bare monoclinic HfO2(001), surface Hf atom (bonded to 6 O; 0.8 Å below the adsorbate-free surface's top heavy atom) beside intact adsorbed AlMe2Cl, coverage 0.95 per nm² / r²SCAN ΔSCF on r²SCAN+rVV10 geometries (remark: its lab check passed, but had no case like this; the surface is metastable, as it has a lower form; its calibration, in a metal, may not carry over; a bond of the surface opens; less sure for a transition metal in a compound) / Hf 4f7/2 binding energy (referenced to the vacuum level of the adsorbate-free surface, calibrated to one measured line): 22.12 eV